Calculated properties

| Formula | Space group | Case | Theory | Remark | Result |
|---|---|---|---|---|---|
| Mg3Pt12Ag | P4/mmm | - | r2SCAN-L | - | density of states N(E) averaged over approximately EF ± 0.4 eV 0.778 states/eV per atom |
| NbAu2 | P6/mmm, #191 | substitutional nickel on the gold site (Ni_Au), 1 out of 18 | r²SCAN | - | density of states N(E) averaged over approximately EF ± 0.4 eV 0.327 states/eV per atom |
| Pt3ZrTeSe7 | P3m1 | neutral Pt vacancy (site 3 of 3), 36-atom cell | rVV10 | - | density of states N(E) averaged over approximately EF ± 0.4 eV 0.340 states/eV per atom |
| Sr3Pd7Al2 | C2/m, #12 | neutral antisite aluminum on the strontium sublattice (Al_Sr) (16-fold site), supercell of 36 atoms | v2-sregTM | - | density of states N(E) averaged over approximately EF ± 0.4 eV 0.396 states/eV per atom |
| CrPd5P | P4/mmm, #123 | neutral missing chromium atom (v_Cr), supercell of 28 atoms | PBEsol+SOC | - | density of states N(E) averaged over approximately EF ± 0.4 eV 0.661 states/eV per atom; total spin moment per cell 8.896 Bohr magnetons; maximum spin magnetic moment on a single atom 2.975 Bohr magnetons; largest orbital moment magnitude on any atom 0.038 Bohr magnetons |
| LaRu2Sb2 | P4/nmm, #129 | neutral missing ruthenium atom (v_Ru) (5-fold site), supercell of 30 atoms | r²SCAN | - | density of states N(E) averaged over approximately EF ± 0.4 eV 0.570 states/eV per atom |
| Sc5Pd2Au | I4/mcm, #140 | neutral antisite scandium on the gold sublattice (Sc_Au), supercell of 32 atoms | GGA-PBEsol | - | density of states N(E) averaged over approximately EF ± 0.4 eV 1.137 states/eV per atom |
| Ta3Nb5N12 | Pm, #6 | - | LDA | doubtful: the cells may differ in a second way, such as a distortion that only some of them made, so their differences needn't come from the stated change | density of states N(E) averaged over approximately EF ± 0.4 eV 0.252 states/eV per atom |